Task: estimate the PBEsol on rescaled r2SCAN geometries result for a free-standing 0.47 nm diameter [100] nanowire of Al3Zr (I4/mmm) (D023 structure, 4 atoms per repeat, as Al3Zr, 300 K, current along the wire) (remark: not checked against measurements; functionals differ widely on its moments).
Answer: ballistic conductance 2.97 G₀, ballistic conductance per cross-sectional area 1.34 ×10¹⁵ S/m², ratio to the bulk's ballistic conductance per area 3.04 and ratio to the bulk's conductivity (at the same constant relaxation time) 2.08

Q: What does PBEsol + non-self-consistent spin-orbit coupling on rescaled r2SCAN geometries give for a free-standing 1.54 nm diameter [001] nanowire of HfSi2 (Cmcm) (42 atoms per repeat, as Hf14Si28, 300 K, current along the wire) (remark: not checked against measurements; partly reconstructed from the ideal cut)?
A: The ballistic conductance (Fermi level shifted by -0.2 eV) is 8.84 G₀, the ballistic conductance (Fermi level shifted by -0.1 eV) is 6.57 G₀, the ballistic conductance (Fermi level shifted by +0.1 eV) is 5.59 G₀ and the ballistic conductance (Fermi level shifted by +0.2 eV) is 6.51 G₀.